Within RPBE//rev-vdW-DF2, the reaction H2O* + Cl* → HCl* + OH* on Rh(100) (remark: only an estimate, as no saddle converged; a reactant or product has no intact minimum) is found to have an activation energy Ea (reference: reactants adsorbed separately) of 1.64 eV.

the reaction PtF6* + B* → PtF5* + BF* on Pt(111) was studied in RPBE//rev-vdW-DF2, where its activation energy Ea (reference: reactants adsorbed separately) equals 0.35 eV.

Within optB88-vdW//rev-vdW-DF2, the reaction MoO2(acac)2* + H* → MoO2(acac)* + Hacac* on Mo(110) precovered with 4.6 H per nm² (1.75 nm² cell, Hacac: acetylacetone (enol), acac: acetylacetonate) (remark: the same calculation in rev-vdW-DF2 missed its lab check on clean surfaces' barriers; an adsorbed state may be short-lived; the barrier may be too high, as the path starts above the reactants' lowest state; the barrier may be too low, as DFT didn't follow the whole path; a lower path may have been missed; only an estimate, as no saddle converged) is found to have an activation energy Ea (reference: reactants adsorbed separately) of 2.18 eV.

the step in which adsorbed N₂H₄ and adsorbed Br react to give adsorbed NH₂NH and adsorbed HBr on Hf/N-terminated HfN(100) was studied in optB88-vdW//rev-vdW-DF2 (remark: the same calculation in rev-vdW-DF2 missed its lab check; freeing the products takes more than this barrier; the path's real top is probably higher; probably too high; only an estimate, as no saddle converged; a reactant or product has no intact minimum), where its activation energy Ea (reference: reactants adsorbed separately) equals 1.66 eV.

the surface step Si₂H₆* + Br* → SiH₃SiH₂* + HBr* on the Si-terminated TaSi₂(10-12) surface carrying 7.9 preadsorbed Br per nm² (simulation cell of 1.53 nm² in the surface plane) was studied in RPBE//rev-vdW-DF2 (remark: the surface itself rearranges; it may split as it lands; the layer rearranges into a higher form than its reference, and a lower one may exist; an adsorbed state may be short-lived; the layer has a lower arrangement that the search missed; the barrier may be too high, as the path starts above the reactants' lowest state; may include a further rebuilding of the surface), where its activation energy Ea (reference: reactants adsorbed separately) equals 2.34 eV.

Within rev-vdW-DF2, the reaction Ru(dmpd)2* + O* → Ru(CH3C(CH)CHC(CH2)CH3)(dmpd)* + OH* on Ru(0001) (dmpd: 2,4-dimethylpentadienyl) (remark: this method missed its lab check; a lower path, on which other bonds change too, may exist; the barrier may be far too high, as the path may not begin at the reactant's lowest pose) is found to have an activation energy Ea (reference: reactants adsorbed separately) of 1.48 eV.

Within r²SCAN+rVV10//rev-vdW-DF2, the reaction of Al(CH₃CH(CH₂)CH₃)3Cl* with RuCl₃* to give Al(CH₃CH(CH₂)CH₃)2Cl* and Ru(CH₃CH(CH₂)CH₃)Cl₃* on the Al/Ru-terminated (110) surface of RuAl (remark: the same calculation in rev-vdW-DF2 missed its lab check; the slab's lower magnetic state isn't used) is found to have an activation energy Ea (reference: reactants adsorbed separately) of 0.55 eV.

Within optB88-vdW//rev-vdW-DF2, cyclo[CCCH₂CH₂CCCH₂CH](ads) + O(ads) → cyclo[CCCH₂CH₂CCCHCH](ads) + OH(ads) on Ir(100) (remark: the same calculation in rev-vdW-DF2 missed its lab check) is found to have an activation energy Ea (reference: reactants adsorbed separately) of 1.03 eV.

the reaction Si2H6* + F* → SiH3SiH2* + HF* on Mo/Si-terminated tetragonal MoSi2(110) was studied in optB88-vdW//rev-vdW-DF2 (remark: the same calculation in rev-vdW-DF2 missed its lab check; an adsorbate has partly split), where its activation energy Ea (reference: reactants adsorbed separately) equals 1.13 eV.

the reaction CuCl* + Al* → AlCl* + Cu* on Al/Cu-terminated θ-CuAl2(101) was studied in RPBE//rev-vdW-DF2, where its activation energy Ea (reference: reactants adsorbed separately) equals 0.40 eV.

Co(TMEDA)Cl₂* + Si* → Co(TMEDA)Cl* + SiCl* on Co(0001) (tmeda: tetramethylethylenediamine) was studied in optB88-vdW//rev-vdW-DF2 (remark: the same calculation in rev-vdW-DF2 missed its lab check; a bond is so stretched that an adsorbate may be little more than its pieces; close to its periodic image, so may depend on the cell's size; only an estimate, as no saddle converged; further bonds break past the saddle), where its activation energy Ea (reference: reactants adsorbed separately) equals 0.46 eV.